Computed values

Task: estimate the r²SCAN result for TaHfBa$_2$KO$_7$ (P4/mmm).
Answer: magnetic moment per atom 0.00 μ_B/atom